| Formula | Space group | Case | Functional | Remark | Dipolar hyperfine constant T(¹⁸³W) (A∥ = A<sub>iso</sub> + 2T) [MHz] |
|---|---|---|---|---|---|
| monoclinic HfO2 | P21/c | W on Hf's site next to a vacancy of O, charge 0, spin 1, on the O site with 4 Hf at a mean 2.20 Å, about C1 symmetry, nucleus: W with 6 O at 2.06 to 2.19 Å, part of the defect and with the most spin | DD-PBE0 on HSE06 geometries | transition-metal guests' couplings missed their lab check; the orbital term is left out, and may be large; the isotropic part lacks core polarization | 8.49 |
| HfZrO4 | Pc | La on Zr's site next to W on Hf's site, polar orthorhombic phase, Hf and Zr in alternate (001) planes, charge 0, spin 1/2, about C1 symmetry, nucleus: W with 7 O at 1.85 to 2.28 Å, part of the defect and with the most spin | r2SCAN on HSE06 geometries | transition-metal guests' couplings missed their lab check; the orbital term is left out, and may be large; the isotropic part lacks core polarization; in a test radical the isotropic part was over 25% off the all-electron value | -30.8 |